Calculated properties

[r²SCAN + spin-orbit coupling] Ca4Bi2Te (I-42d), holes (remark: The undoped crystal's own electrons and holes change the coefficient by 10 μV/K or more up to 10¹⁸ per cm³ at 900 K, and the second set's often at heavier doping and lower temperature too. Those values hang on the gap, and on giving electrons and holes the same relaxation time. r2SCAN usually makes a gap too narrow. HSE06 gives these bands a gap of 1.19 eV): maximum S²σ/τ at room temperature = 3.0 ×10¹⁰ W/(m K² s), maximum S²σ/τ at 600 K = 9.3 ×10¹⁰ W/(m K² s), maximum S²σ/τ at 900 K = 16 ×10¹⁰ W/(m K² s)
[r²SCAN + spin-orbit coupling] ordered Ga₀.₂Al₀.₈Sb (Imm2), electrons as charge carriers: maximum S²σ/τ at room temperature = 17 ×10¹⁰ W/(m K² s), maximum S²σ/τ at 600 K = 53 ×10¹⁰ W/(m K² s), maximum S²σ/τ at 900 K = 90 ×10¹⁰ W/(m K² s)
[r²SCAN + spin-orbit coupling] ordered CdTe₀.₂S₀.₈ (I-4m2), electrons as charge carriers (remark: The undoped crystal's own electrons and holes change the coefficient by 10 μV/K or more up to 10¹⁸ per cm³ at 900 K, and the second set's often at heavier doping and lower temperature too. Those values hang on the gap, and on giving electrons and holes the same relaxation time. r2SCAN usually makes a gap too narrow. HSE06 gives these bands a gap of 1.21 eV): maximum S²σ/τ at room temperature = 1.4 ×10¹⁰ W/(m K² s), maximum S²σ/τ at 600 K = 4.0 ×10¹⁰ W/(m K² s), maximum S²σ/τ at 900 K = 7.2 ×10¹⁰ W/(m K² s)
[r²SCAN + spin-orbit coupling] TlNbOBr₄ (C2), free holes: maximum power factor divided by relaxation time at room temperature with a Seebeck coefficient magnitude of at least 100 μV/K = 4.7 ×10¹⁰ W/(m K² s), maximum power factor divided by relaxation time at 600 K with a Seebeck coefficient magnitude of at least 100 μV/K = 16 ×10¹⁰ W/(m K² s)
[HSE06 + spin-orbit coupling] Sr₂ZnWO₆ (Fm-3m), electrons as charge carriers: maximum S²σ/τ at room temperature = 29 ×10¹⁰ W/(m K² s), maximum S²σ/τ at 600 K = 46 ×10¹⁰ W/(m K² s), maximum S²σ/τ at 900 K = 48 ×10¹⁰ W/(m K² s)
[r²SCAN + spin-orbit coupling] Ag₂HfAs₂O₆ (C2/m), electrons as charge carriers: maximum S²σ/τ at room temperature = 3.1 ×10¹⁰ W/(m K² s), maximum S²σ/τ at 600 K = 8.2 ×10¹⁰ W/(m K² s), maximum S²σ/τ at 900 K = 14 ×10¹⁰ W/(m K² s)
[HSE06 + spin-orbit coupling] cubic vacancy-ordered double perovskite Rb₂TeI₆, electrons as charge carriers: maximum S²σ/τ at room temperature = 8.5 ×10¹⁰ W/(m K² s), maximum S²σ/τ at 600 K = 22 ×10¹⁰ W/(m K² s), maximum S²σ/τ at 900 K = 35 ×10¹⁰ W/(m K² s)
[r²SCAN + spin-orbit coupling] Ag₂CdSiTe₃Se (Cm), free holes (remark: The undoped crystal's own electrons and holes change the coefficient by 10 μV/K or more up to 10¹⁸ per cm³ at 600 K and up to 10¹⁹ at 900 K, and the second set's often at heavier doping and lower temperature too. Those values hang on the gap, and on giving electrons and holes the same relaxation time. r2SCAN usually makes a gap too narrow. HSE06 gives these bands a gap of 1.01 eV): maximum S²σ/τ at room temperature = 12 ×10¹⁰ W/(m K² s), maximum S²σ/τ at 600 K = 32 ×10¹⁰ W/(m K² s), maximum S²σ/τ at 900 K = 48 ×10¹⁰ W/(m K² s)
[HSE06 + spin-orbit coupling] Ca2Bi2O5 (P21/c), electrons: maximum S²σ/τ at room temperature = 9.7 ×10¹⁰ W/(m K² s), maximum S²σ/τ at 600 K = 19 ×10¹⁰ W/(m K² s), maximum S²σ/τ at 900 K = 25 ×10¹⁰ W/(m K² s)
[HSE06 + spin-orbit coupling] GaSi3C3N (Pm), holes: maximum power factor divided by relaxation time at room temperature with a Seebeck coefficient magnitude of at least 100 μV/K = 5.6 ×10¹⁰ W/(m K² s)
[r²SCAN + spin-orbit coupling] SrLaAlO₄ (I4mm), electrons as charge carriers: maximum S²σ/τ at room temperature = 3.5 ×10¹⁰ W/(m K² s), maximum S²σ/τ at 600 K = 9.4 ×10¹⁰ W/(m K² s), maximum S²σ/τ at 900 K = 16 ×10¹⁰ W/(m K² s)
[r²SCAN + spin-orbit coupling] Na₃SmBr₆ (R-3), electrons as charge carriers (remark: The electrons are so heavy that they may hop rather than move in bands, which the calculation assumes): maximum S²σ/τ at room temperature = 8.8 ×10¹⁰ W/(m K² s), maximum S²σ/τ at 600 K = 8.0 ×10¹⁰ W/(m K² s), maximum S²σ/τ at 900 K = 6.9 ×10¹⁰ W/(m K² s)